DFT results

We ran ωB97M-V/SMD//B3LYP-D4 on aqueous-phase Si–As bond cleavage of SiH₂(OH)–AsH₂ by the NH₂O⁻ anion (cluster model of Si doped with As) (microsolvated by 3 extra waters, 1 mol/L etchant, associative route) (remark: this method missed its lab check) and found that its overall free-energy barrier ΔG‡ (25 °C, largest climb from the reactants or any earlier minimum) is 34.3 kJ mol⁻¹ and its log₁₀(k_TST/s⁻¹) per bond (25 °C, [etchant] = 1 M) is 6.8.

When Hf–O bond scission in HfF₃-OHf(OH)₃, a molecular model of HfO₂, via acidic hydrolysis with H₃O⁺ in water (explicit solvation by 3 extra waters, 1 molar etchant, hydrolytic mechanism) is calculated with r²SCAN-D4/SMD//B3LYP-D4 (remark: this method missed its lab check; the metal has fewer neighbors than in many solids, so may react far more easily than its film; the metal may hold too few waters; ωB97M-V's barriers on metals are below measured ones; forms with a further bridge, which can be much lower, were left out), the overall free-energy barrier ΔG‡ (25 °C, largest climb from the reactants or any earlier minimum) is 66.3 kJ mol⁻¹ and the log₁₀(k_TST/s⁻¹) per bond (25 °C, [etchant] = 1 M) is 1.2.

We ran ωB97M-V/C-PCM//B3LYP-D4 on HF₂⁻-induced splitting of the Ti–N bond in the oxidized titanium nitride surface model Ti(OH)₃-NH₂ under aqueous conditions (1 M etchant, 3 more waters treated explicitly, bond from the metal to the incoming group forms first) (remark: this method missed its lab check; the metal has fewer neighbors than in many solids, so may react far more easily than its film; the metal may hold too few waters; ωB97M-V's barriers on metals are below measured ones) and found that its overall free-energy barrier ΔG‡ (25 °C, largest climb from the reactants or any earlier minimum) is 21.7 kJ mol⁻¹ and its log₁₀(k_TST/s⁻¹) per bond (25 °C, [etchant] = 1 M) is 9.0.

When the aqueous cleavage of the Ge-O bond of Ge(OH)-OGeOH (a cluster model of GeO) by H3PO4 (3 further explicit waters, etchant at 1 mol/L, associative path) is calculated with LC-ωPBE-D3(BJ)/SMD//B3LYP-D4 (remark: this method missed its lab check; counts from a minimum that may not be reached; rough, as its top isn't a saddle), the ΔG‡ at 25 °C (maximum rise in G from the reactants or any prior on- or off-path minimum) is 30.8 kJ mol⁻¹ and the log₁₀(k_TST/s⁻¹) per bond (25 °C, [etchant] = 1 M) is 7.4.

When the aqueous oxidation of the Ge-Si bond of GeH2(SiH3)-SiH3 (a cluster model of SiGe) by H2O2 (no further explicit waters, etchant at 1 mol/L, one-step oxidation) is calculated with PBE0-D3(BJ)/SMD//B3LYP-D4 (remark: this method missed its lab check; another saddle is lower in this method; ωB97M-V's barriers for Ge and SiGe are far above those from measured etch rates), the overall free-energy barrier ΔG‡ (25 °C, largest climb from the reactants or any earlier minimum) is 164.3 kJ mol⁻¹ and the log₁₀(k_TST/s⁻¹) per bond (25 °C, [etchant] = 1 M) is -16.0.

We ran r²SCAN-D4/SMD//B3LYP-D4 on the aqueous cleavage of the Si-O bond of Si(OH)2-O in the ring Si(OH)2O(SiH2O)3 (a cluster model of SiO2) by HF with HCl (1 M pre-complexed etchant, +3 explicit H2O, associative route) (remark: this method missed its lab check) and found that its overall free-energy barrier ΔG‡ (25 °C, largest climb from the reactants or any earlier minimum) is 52.5 kJ mol⁻¹ and its log10(k_Eyring/s⁻¹) per bond at 25 °C with 1 mol/L pre-associated etchant is 3.6.

We ran r²SCAN-D4/SMD//B3LYP-D4 on the aqueous oxidation of the Si-Ge bond of Si(GeH3)3-GeH3 (a cluster model of SiGe) by H2O2 with HF (3 further explicit waters, etchant at 1 mol/L, its parts already together, one-step oxidation) (remark: this method missed its lab check; ωB97M-V's barriers for Ge and SiGe are far above those from measured etch rates) and found that its overall free-energy barrier ΔG‡ (25 °C, largest climb from the reactants or any earlier minimum) is 100.1 kJ mol⁻¹ and its log10(k_Eyring/s⁻¹) per bond at 25 °C with 1 mol/L pre-associated etchant is -4.7.

We ran PBE0-D3(BJ)/SMD//B3LYP-D4 on aqueous-phase Hf–O bond breaking by H₃PO₄ in the Hf(OH)₃-OY(OH)₂(H₂O) cluster modelling doped or mixed-composition HfO₂ (1 M etchant, 3 more waters treated explicitly, bond from the metal to the incoming group forms first) (remark: this method missed its lab check; the metal has fewer neighbors than in many solids, so may react far more easily than its film; the metal may hold too few waters; ωB97M-V's barriers on metals are below measured ones; forms with a further bridge, which can be much lower, were left out) and found that its ΔG‡ at 25 °C (maximum rise in G from the reactants or any prior on- or off-path minimum) is 51.9 kJ mol⁻¹ and its log₁₀(k_TST/s⁻¹) per bond (25 °C, [etchant] = 1 M) is 3.7.

We ran r²SCAN-D4/SMD//B3LYP-D4 on HBr attack on a Zn(OH)(H₂O)₂-SeH cluster representing ZnSe with Zn–Se bond rupture in aqueous medium (direct mechanism without adduct formation, not the lowest-energy route found, 3 extra explicit waters, 1 mol L⁻¹ pre-associated etchant) (remark: this method missed its lab check; the metal has fewer neighbors than in many solids, so may react far more easily than its film; the metal may hold too few waters; ωB97M-V's barriers on metals are below measured ones) and found that its overall free-energy barrier ΔG‡ (25 °C, largest climb from the reactants or any earlier minimum) is 58.1 kJ mol⁻¹.

We ran ωB97M-V/SMD//B3LYP-D4 on the cleavage of the Zn–O bond of the Zn(OH)(H₂O)₂–OZn(OH)(H₂O)₂ cluster by HBr in aqueous solution (model of In, Ga, Zn or Sn oxide, e.g. IGZO or ITO) (1 M preassembled etchant plus 3 more explicit water molecules, initial binding of the incoming ligand at the metal, not the lowest channel identified) (remark: this method missed its lab check; rough, as a constrained structure stands in for a saddle; the metal has fewer neighbors than in many solids, so may react far more easily than its film; the metal may hold too few waters; ωB97M-V's barriers on metals are below measured ones; forms with a further bridge, which can be much lower, were left out) and found that its overall free-energy barrier ΔG‡ (25 °C, largest climb from the reactants or any earlier minimum) is 51.9 kJ mol⁻¹.

We ran ωB97M-V/SMD//B3LYP-D4 on F⁻-induced Y–O bond scission in the Y₂O₃ model cluster Y(OH)F(H₂O)-OY(OH)₂(H₂O) in water (1 M etchant, 3 more waters treated explicitly, bond from the metal to the incoming group forms first) (remark: this method missed its lab check; rough, as its top isn't a saddle; the metal has fewer neighbors than in many solids, so may react far more easily than its film; the metal may hold too few waters; ωB97M-V's barriers on metals are below measured ones; forms with a further bridge, which can be much lower, were left out) and found that its overall free-energy barrier ΔG‡ (25 °C, largest climb from the reactants or any earlier minimum) is 34.1 kJ mol⁻¹ and its log₁₀(k_TST/s⁻¹) per bond (25 °C, [etchant] = 1 M) is 6.8.

When the aqueous cleavage of the Sn-O bond of Sn(OH)-OSnOH (a cluster model of SnO) by water (3 further explicit waters, in pure water, hydrolysis) is calculated with ωB97M-V/SMD//B3LYP-D4 (remark: this method missed its lab check; rough, as its top isn't a saddle; the metal has fewer neighbors than in many solids, so may react far more easily than its film; the metal may hold too few waters; ωB97M-V's barriers on metals are below measured ones; forms with a further bridge, which can be much lower, were left out), the overall free-energy barrier ΔG‡ (25 °C, largest climb from the reactants or any earlier minimum) is 23.1 kJ mol⁻¹ and the base-10 logarithm of the per-bond Eyring rate (s⁻¹) in neat water at 25 °C is 8.7.

When F⁻-induced Sn–O bond scission in the SnO₂ model cluster Sn(OH)₃-OSn(OH)₃ in water (1 M etchant, 4 more waters treated explicitly, bond from the metal to the incoming group forms first) is calculated with ωB97M-V/SMD//B3LYP-D4 (remark: this method missed its lab check; the metal has fewer neighbors than in many solids, so may react far more easily than its film; the metal may hold too few waters; ωB97M-V's barriers on metals are below measured ones; forms with a further bridge, which can be much lower, were left out), the overall free-energy barrier ΔG‡ (25 °C, largest climb from the reactants or any earlier minimum) is 55.8 kJ mol⁻¹ and the log₁₀(k_TST/s⁻¹) per bond (25 °C, [etchant] = 1 M) is 3.0.

When H₂O₂-mediated cleavage of the W–N bond in aqueous solution (O–O bond preserved, oxidised tungsten nitride surface modelled as a WO₂(OH)-NHWO₂OH cluster) (1 M etchant, 3 more waters treated explicitly, bond from the metal to the incoming group forms first) is calculated with PBE0-D3(BJ)/SMD//B3LYP-D4 (remark: this method missed its lab check; the metal has fewer neighbors than in many solids, so may react far more easily than its film; the metal may hold too few waters; ωB97M-V's barriers on metals are below measured ones; forms with a further bridge, which can be much lower, were left out), the ΔG‡ at 25 °C (maximum rise in G from the reactants or any prior on- or off-path minimum) is 25.7 kJ mol⁻¹ and the log₁₀(k_TST/s⁻¹) per bond (25 °C, [etchant] = 1 M) is 8.3.

We ran ωB97M-V/C-PCM//B3LYP-D4 on the Si–N bond-breaking reaction between HF and SiF₃-NHSiH₃ (silicon nitride in the cluster approximation) under aqueous conditions (microsolvated by 2 extra waters, 1 mol/L etchant, associative route) (remark: this method missed its lab check; rough, as its top isn't a saddle; ωB97M-V's Si-N barriers are far below those from measured etch rates) and found that its overall free-energy barrier ΔG‡ (25 °C, largest climb from the reactants or any earlier minimum) is 46.5 kJ mol⁻¹ and its log₁₀(k_TST/s⁻¹) per bond (25 °C, [etchant] = 1 M) is 4.6.

We ran PBE0-D3(BJ)/SMD//B3LYP-D4 on Ge-O bond breaking by HF₂⁻(aq) in GeO₂ modeled as a Ge(OGeH₃)₂(OH)-OGeH₃ cluster (microsolvated by 3 extra waters, 1 mol/L etchant, associative route) (remark: this method missed its lab check) and found that its overall free-energy barrier ΔG‡ (25 °C, largest climb from the reactants or any earlier minimum) is 44.0 kJ mol⁻¹ and its log₁₀(k_TST/s⁻¹) per bond (25 °C, [etchant] = 1 M) is 5.1.

When HF attack on a Ti(OH)₃-OTi(OH)₃ cluster representing TiO₂ with Ti–O bond rupture in aqueous medium (1 M etchant, 3 more waters treated explicitly, bond from the metal to the incoming group forms first) is calculated with PBE0-D3(BJ)/SMD//B3LYP-D4 (remark: this method missed its lab check; the metal has fewer neighbors than in many solids, so may react far more easily than its film; the metal may hold too few waters; ωB97M-V's barriers on metals are below measured ones; forms with a further bridge, which can be much lower, were left out), the overall free-energy barrier ΔG‡ (25 °C, largest climb from the reactants or any earlier minimum) is 53.2 kJ mol⁻¹ and the log₁₀(k_TST/s⁻¹) per bond (25 °C, [etchant] = 1 M) is 3.5.

We ran LC-ωPBE-D3(BJ)/SMD//B3LYP-D4 on Si-O bond rupture in the Si(CH₂OH)(OH)₂-OSiH₃ model cluster by water in aqueous solution, representing a low-k film or a silane monolayer (3 additional explicit water molecules, pure water, associative mechanism) (remark: this method missed its lab check) and found that its overall free-energy barrier ΔG‡ (25 °C, largest climb from the reactants or any earlier minimum) is 80.0 kJ mol⁻¹ and its base-10 logarithm of the per-bond Eyring rate (s⁻¹) in neat water at 25 °C is -1.2.

When the aqueous cleavage of the Hf-O bond of HfF3-OSi(OH)3 (a cluster model of a silicate of Hf) by water (3 further explicit waters, in pure water, hydrolysis) is calculated with ωB97M-V/C-PCM//B3LYP-D4 (remark: this method missed its lab check; the metal has fewer neighbors than in many solids, so may react far more easily than its film; the metal may hold too few waters; ωB97M-V's barriers on metals are below measured ones; forms with a further bridge, which can be much lower, were left out), the overall free-energy barrier ΔG‡ (25 °C, largest climb from the reactants or any earlier minimum) is 59.4 kJ mol⁻¹ and the base-10 logarithm of the per-bond Eyring rate (s⁻¹) in neat water at 25 °C is 2.4.

We ran PBE0-D3(BJ)/SMD//B3LYP-D4 on neutral aqueous hydrolysis of In(OH)F(H₂O)–OIn(OH)₂(H₂O) (a cluster mimicking In₂O₃) at the In–O bond (microsolvated by 3 additional waters, hydrolysis in pure water) (remark: this method missed its lab check; the metal has fewer neighbors than in many solids, so may react far more easily than its film; the metal may hold too few waters; ωB97M-V's barriers on metals are below measured ones; forms with a further bridge, which can be much lower, were left out) and found that its overall free-energy barrier ΔG‡ (25 °C, largest climb from the reactants or any earlier minimum) is 29.4 kJ mol⁻¹ and its base-10 logarithm of the per-bond Eyring rate (s⁻¹) in neat water at 25 °C is 7.7.

We ran ωB97M-V/SMD//B3LYP-D4 on the aqueous cleavage of the Si-O bond of Si(OSiH3)(OH)2-OSiH3 (a cluster model of SiO2) by acid hydrolysis with H3O⁺ (no further explicit waters, etchant at 1 mol/L, associative path) (remark: this method missed its lab check; with so few waters the barrier may be far off) and found that its overall free-energy barrier ΔG‡ (25 °C, largest climb from the reactants or any earlier minimum) is 74.5 kJ mol⁻¹, its log₁₀(k_TST/s⁻¹) per bond (25 °C, [etchant] = 1 M) is -0.3 and its common logarithm of the per-bond second-order rate constant k_2 in L mol⁻¹ s⁻¹ (Eyring theory, 25 °C, infinite dilution) is -0.3.

When the Si–N bond-breaking reaction between H₃PO₄ and SiF₃-NHSi(OH)₃ (silicon nitride in the cluster approximation) under aqueous conditions (with 3 extra explicit water molecules and 1 M etchant, via an associative route other than the lowest route identified) is calculated with ωB97M-V/C-PCM//B3LYP-D4 (remark: this method missed its lab check; rough, as a constrained structure stands in for a saddle; the vibrations don't confirm a saddle; ωB97M-V's Si-N barriers are far below those from measured etch rates), the overall free-energy barrier ΔG‡ (25 °C, largest climb from the reactants or any earlier minimum) is 41.4 kJ mol⁻¹.

When the aqueous cleavage of the Si-N bond of Si(OH)2F-NHSiH3 (a cluster model of silicon nitride) by HF with HCl (3 further explicit waters, etchant at 1 mol/L, its parts already together, associative path) is calculated with PBE0-D3(BJ)/SMD//B3LYP-D4 (remark: this method missed its lab check; ωB97M-V's Si-N barriers are far below those from measured etch rates), the overall free-energy barrier ΔG‡ (25 °C, largest climb from the reactants or any earlier minimum) is 33.0 kJ mol⁻¹ and the log10(k_Eyring/s⁻¹) per bond at 25 °C with 1 mol/L pre-associated etchant is 7.0.

When Si-N bond breaking by HF₂⁻(aq) in SiCN modeled as a SiF₃-NHCH₃ cluster (microsolvated by 3 extra waters, 1 mol/L etchant, associative route) is calculated with LC-ωPBE-D3(BJ)/SMD//B3LYP-D4 (remark: this method missed its lab check; ωB97M-V's Si-N barriers are far below those from measured etch rates), the overall free-energy barrier ΔG‡ (25 °C, largest climb from the reactants or any earlier minimum) is 65.8 kJ mol⁻¹ and the log₁₀(k_TST/s⁻¹) per bond (25 °C, [etchant] = 1 M) is 1.3.